monoclinic As4Sb4TeSe5 in P2/m; PET-MAD-S 1.6 (machine-learned potential) (remark: doubtful: it includes the strain energy of another functional's geometry); mixing enthalpy with respect to R-3m As2Sb2Te3 and R-3m As2Sb2Se3: 16.50 meV atom⁻¹